Calculations on YIrSn₂ (space group Cmcm, orthorhombic) with DFT-r2SCAN yield a states at Fermi level with spin-orbit coupling of 0.43 per eV per atom.